[r2SCAN+U+rVV10] Tl2CaMnBr6 in R-3: electron band mass = 0.76 m_e
[r2SCAN+U] Tl3Mg2VF9 in P-3m1: average atomic basin volume of thallium from Bader analysis = 23.8 Å^3, average atomic basin volume of magnesium from Bader analysis = 4.6 Å^3, average atomic basin volume of vanadium from Bader analysis = 10.1 Å^3, average atomic basin volume of fluorine from Bader analysis = 13.1 Å^3
[r²SCAN] LaCu2Ag in R-3m: volume-normalized absorption cross section of a small nanosphere in water (400–700 nm) = 24 μm²/μm³, volume-normalized absorption cross section of a small nanosphere in water (700–1350 nm) = 5.3 μm²/μm³
[r2SCAN+U] NiMn4O8 in C2/m: 3d orbital population per Ni atom (occupied states) = 8.2, occupied Ni 3d band center relative to the Fermi level = -3.36 eV, 3d orbital population per Mn atom (occupied states) = 4.9, occupied Mn 3d band center relative to the Fermi level = -4.41 eV, 2p orbital population per O atom (occupied states) = 5.0, occupied O 2p band center relative to the Fermi level = -4.04 eV
[r²SCAN] Sr3Ni4Cu4 in I-43m: V/N = 18.3 Å^3/atom
[r2SCAN shifted to the HSE06 gap] Ge7Si9 in P1: calculated onset–gap separation (E_onset − E_gap) = 1.14 eV, photon energy at which the direct absorption coefficient reaches 10 μm⁻¹ = 2.75 eV, direct-transition absorption coefficient α(589 nm) = 0.78 per μm, ideal solar conversion efficiency of a 0.5 micron thick PV cell without phonon-assisted absorption = 11.0 %
[r²SCAN] Ti2VPdN in P4/mmm: V/N = 13.3 Å^3/atom
[r²SCAN] K4Pa3SnO12 in Im-3m, 119Sn Mössbauer parameters: Sn isomer shift relative to CaSnO3 or SnO2 = 0.18 mm/s, tin quadrupole splitting Δ = 0.00 mm/s
[r2SCAN+rVV10] Ni2PdTe3 in P2_1/m: plasma frequency ω_p = 3.16 eV, rms electron group velocity at E_F = 3.58 ×10⁵ m/s, resistivity–mean free path product (ρλ) = 18.8 ×10⁻¹⁶ Ω m², smallest intraband plasma frequency = 2.52 eV, largest principal value of ω_p = 3.90 eV, product of resistivity and electron mean free path along the most favourable axis = 12.7 ×10⁻¹⁶ Ω m²
[r²SCAN] Li3PaHf2Se6 in C2/m: calculated SOC-corrected band gap = 0.00 eV
[r²SCAN] La4Al2O9 in P2_1/c: E_form = -3.62 eV per atom
[r²SCAN] Nb3RuB7 in Cmcm: unscreened free-carrier plasma energy ħω_p = 3.89 eV, lowest unscreened intraband plasma energy over electric-field directions = 3.46 eV, energy of the lowest-lying plasmon = 23.72 eV, −ε′/ε″ (633 nm) = 0.32, solar absorptance at zero transmittance = 35 %, visible light transmittance of a 10 nm film = 18 %
[r²SCAN] Zr3RuRh2 in P4/mmm, 99Ru Mössbauer parameters: Ru Mössbauer isomer shift with respect to ruthenium metal = -0.03 mm/s, Ru Mössbauer quadrupole coupling constant e²qQ = 0.10 mm/s, EFG tensor eigenvalue V_zz for Ru = 1.29 ×10²¹ V/m², EFG asymmetry parameter η at the Ru site = 0.00
[r²SCAN] Ta2V3Si in R-3m: ρλ along the worst axis = 13.0 ×10⁻¹⁶ Ω m²
[r²SCAN] MnGaGe in I4/mmm: average atomic basin volume of manganese from Bader analysis = 11.9 Å^3, average atomic basin volume of gallium from Bader analysis = 15.9 Å^3, average atomic basin volume of germanium from Bader analysis = 19.7 Å^3
[HSE06] SrSiP2 in I-42d: calculated band gap E_g = 1.92 eV
[r²SCAN] Ti2Pd3Cu4 in C2/m: EFG tensor eigenvalue V_zz for Ti = 1.77 ×10²¹ V/m², EFG asymmetry parameter η at the Ti site = 0.01, magnitude of the Ti quadrupole coupling constant = 10.6 MHz, highest zero-field quadrupole resonance frequency of the Ti nuclei = 2.27 MHz
[r2SCAN+U] CoP2O6 in C2/c: 3d orbital population per Co atom (occupied states) = 7.2, centre of gravity of the occupied Co 3d states with respect to the top of the valence band = -2.17 eV, 3p orbital population per P atom (occupied states) = 1.1, centre of gravity of the occupied P 3p states with respect to the top of the valence band = -6.61 eV, 2p orbital population per O atom (occupied states) = 5.0, centre of gravity of the occupied O 2p states with respect to the top of the valence band = -4.03 eV
[r²SCAN] Ca6Mg5Ga in Immm: 4s orbital population per Ga atom (occupied states) = 1.7, occupied Ga 4s band center relative to the Fermi level = -5.65 eV, 4p orbital population per Ga atom (occupied states) = 3.6, occupied Ga 4p band center relative to the Fermi level = -1.17 eV
[r2SCAN+rVV10] AgF2 in Cmce: conduction-band effective mass along a = 0.73 m_e, conduction-band effective mass along c = 6.6 m_e, electron effective mass m_e* along the b direction = 21 m_e
[r²SCAN] Ba3Sr2Ca2In4 in P-3m1: average partial charge on barium by Bader partitioning = 1.01 e, average partial charge on strontium by Bader partitioning = 1.23 e, average partial charge on calcium by Bader partitioning = 1.25 e, average partial charge on indium by Bader partitioning = -2.00 e
[r²SCAN] Ti4Co2Pt3 in P-3m1: absorptive part of the interband relative permittivity at 3 eV = 22, absorptive part of the interband relative permittivity at 5 eV = 11
[r²SCAN] Ca2Ir3ZnGe4 in P-4m2: E_form = -0.56 eV per atom
[r2SCAN+rVV10] InI in Cmcm: average partial charge on indium by Bader partitioning = 0.60 e, average partial charge on iodine by Bader partitioning = -0.60 e